Simulation summary

SnO2 (P42/mnm) with I on 3.12% of the O sites (1.7×10²¹ cm⁻³), periodic array of neutral dopants, at the undoped r2SCAN lattice, site symmetry m, no spin-orbit coupling; r²SCAN (remark: not checked against measurements; the host is distorted throughout the cell; another form is close in energy, and other methods may prefer it; the Fermi level is uncertain); penetration of the Fermi level into the conduction band 1.497 eV
Cl-doped MgZnO₂ (Pmc2₁), 6.25% Cl_O, 2.6×10²¹ cm⁻³, ordered alloy, periodic array of neutral dopants, site beside 2 Mg and 2 Zn, at the undoped r2SCAN lattice, site symmetry m, no spin-orbit coupling; LAK on r²SCAN geometries (remark: not checked against measurements; another form is close in energy, and other methods may prefer it); Fermi energy above the conduction band edge for jellium doping of the pure host to the same electron density 1.561 eV
cubic SrTiO3 (Pm-3m) with Nb on 3.7% of the Ti sites (6.2×10²⁰ cm⁻³), periodic array of neutral dopants, at the undoped r2SCAN lattice, no spin-orbit coupling; TASK on r²SCAN geometries (remark: not checked against measurements; forms that distort the whole host were lower); penetration of the Fermi level into the conduction band 0.106 eV
Si-doped BAs (F-43m, 5.7×10²⁰ cm⁻³, 1.56% of B sites substituted), regularly spaced neutral dopants, constrained to the pristine r2SCAN cell, no SO coupling; HSE06 on r²SCAN geometries (remark: not checked against measurements); Fermi energy above the conduction band edge for jellium doping of the pure host to the same electron density 0.206 eV
Cl-substituted 2H-MoS₂ (P63/mmc, 6.25% of the S sublattice, 2.3×10²¹ dopants/cm³), bulk layered crystal, periodic neutral dopants, undoped r2SCAN+rVV10 lattice, site symmetry 3m, no SOC; HSE06 on r²SCAN+rVV10 geometries (remark: not checked against measurements; another form is close in energy, and other methods may prefer it); rigid-band Fermi level above the CBM of the pristine host at the same electron density 0.186 eV; D(EF) for rigid bands of the pure host at matched electron density 1.8e+22 per eV per cm³
cubic SrTiO3 (Pm-3m) with H on 1.23% of the O sites (6.2×10²⁰ cm⁻³), periodic array of neutral dopants, at the undoped r2SCAN lattice, no spin-orbit coupling; TASK on r²SCAN geometries (remark: not checked against measurements); penetration of the Fermi level into the conduction band 0.099 eV
S-doped InSb (F-43m, 4.5×10²⁰ cm⁻³, 3.12% of Sb sites substituted), periodic dopant array, charge state q = 0, cell fixed to the undoped r2SCAN+rVV10 lattice, no SOC; HSE06 on r²SCAN geometries (remark: not checked against measurements; the Fermi level is uncertain; the sampled k-points may miss some valleys); penetration of the Fermi level into the conduction band 1.115 eV
Sn-doped InSb (F-43m, 9.0×10²⁰ cm⁻³, 6.25% of In sites substituted), periodic dopant array, charge state q = 0, cell fixed to the undoped r2SCAN+rVV10 lattice, no SOC; LAK on r²SCAN geometries (remark: not checked against measurements; the sampled k-points may miss some valleys); Fermi energy above the conduction band edge for jellium doping of the pure host to the same electron density 0.996 eV
Zn₂SnO₄ (P₄₁₂₂) with 3.12% F substitution for O (1.5×10²¹ cm⁻³), supercell with periodic neutral dopants, first shell 3 Zn and 1 Sn, lattice vectors of the undoped host (r2SCAN), local symmetry 1, scalar-relativistic (no SOC); r²SCAN (remark: not checked against measurements; another form is close in energy, and other methods may prefer it); Fermi energy above the conduction band edge for jellium doping of the pure host to the same electron density 1.388 eV
MgZnO2 (Pmc21) with In on 12.5% of the Mg sites (2.6×10²¹ cm⁻³), ordered alloy, periodic array of neutral dopants, at the undoped r2SCAN lattice, no spin-orbit coupling; LAK on r²SCAN geometries (remark: not checked against measurements; the Fermi level is uncertain); penetration of the Fermi level into the conduction band 1.389 eV
MgZnO2 (Pmc21) with Cl on 1.56% of the O sites (6.6×10²⁰ cm⁻³), ordered alloy, periodic array of neutral dopants, site beside 2 Mg and 2 Zn, at the undoped r2SCAN lattice, site symmetry m, no spin-orbit coupling; r²SCAN (remark: not checked against measurements; another form is close in energy, and other methods may prefer it); rigid-band Fermi level above the CBM of the pristine host at the same electron density 0.752 eV; D(EF) for rigid bands of the pure host at matched electron density 1.6e+21 per eV per cm³
molybdenum-doped Zn₂SnO₄ (P₄₁₂₂) (Mo on 3.12% of Zn sites, 7.7 × 10²⁰ Mo atoms per cm³), periodically repeated neutral dopants, site with 6 O neighbors, r2SCAN lattice constants of the pristine host, no SOC; LAK on r²SCAN geometries (remark: not checked against measurements); rigid-band Fermi level above the CBM of the pristine host at the same electron density 0.945 eV; D(EF) for rigid bands of the pure host at matched electron density 1.5e+21 per eV per cm³